Computed values

Calculations on a Zn atom (with a share of the trapped electrons; neighbours O at 1.97 and 2.07 Å; H at 1.93 Å; nearest metal In at 2.64 Å; 1.93 Å from the defect) at an O vacancy holding one H (charge -1; as H on metal; the missing O was bonded to 1 Ga and 2 Zn; nearest metals Ga at 1.8 Å, Zn at 2.1 Å, Zn at 2.6 Å, In at 2.9 Å and Ga at 3.1 Å) in amorphous InGaZnO4 of low density (5.53 g/cm³) with LAK ΔSCF on r2SCAN geometries (remark: not checked against measurements; a learned potential made the glass; the structure isn't a minimum in HSE06; it may ionize in a larger cell; metals trap two of the electrons, and in HSE06 such forms are almost never as stable as charge +1; includes a lasting rearrangement of the glass; without the cell's charged background, about 0.2 eV higher per unit of positive charge) yield a Zn 2p binding energy relative to the average for zinc in the defect-free film of 0.11 eV.